Co3Fe (C2/m) | WC | net magnetization 1.79 Bohr magnetons per atom